Calculated properties

PBE+D3(BJ) run on In2GaTe4 (P3m1, trigonal), isolated sheet, 1 layer finished: average nearest-neighbor distance = 2.772 Å, thickness between the outermost atoms = 11.21 Å, cell length a = 4.337 Å
GGA-PBEsol run on ordered Sb2Se0.5Te2.5 (Cm, monoclinic), (010) face, 6.3 Å film finished: average nearest-neighbor distance = 2.799 Å, film thickness t from the outermost nuclear positions = 6.342 Å, separation of the closest pair of atoms = 2.565 Å
GGA-PBEsol run on Zn3S2Se (P3m1, trigonal), (11-20) face, 7.7 Å film finished: average nearest-neighbor distance = 2.291 Å, film thickness t from the outermost nuclear positions = 6.442 Å, separation of the closest pair of atoms = 2.251 Å
PBE+D3(BJ) run on MoWS4 (C2/m), sheet, 1 layer finished: average nearest-neighbor distance = 2.405 Å, thickness between the outermost atoms = 3.143 Å, cell length a = 3.157 Å, unit-cell parameter b = 5.469 Å